First-principles data

Task: estimate the r²SCAN result for the (103) surface of Ba₂Mn₂OSe₂F₂ (space group I4/mmm) (top layer half a plane of MnO, then Se, from the bulk band edges).
Answer: ionisation energy 3.8 eV

Q: What does r²SCAN give for the (210) surface of pyrite-type GeN₂ (top layer half a plane of N, then half a plane of Ge, half a plane of N and N, from the bulk band edges)?
A: The ionisation energy is 5.9 eV.